2×1-reconstructed Si(100) slab with both atoms of every dimer singly H-terminated, Si atom (in SiH2; bonded to 2 H, and to 2 Si of the surface) of reacted SiH2 (inserted into a surface Si-Si bond), coverage 0.85 per nm²; r2SCAN+rVV10 (remark: other products may be lower); bond length Si-H 1.49 Å; bond length Si-Si (to the surface) 2.34 Å; height above the adsorbate-free surface's top heavy atom 1.5 Å
monoclinic HfO2 (P21/c, #14), Si–H defect pair (Si(Hf)–H(i)), charge -1, C1 symmetry; DFT (r2SCAN); bond length Si-H (at the defect) 1.397 Å; net spin moment 0 μB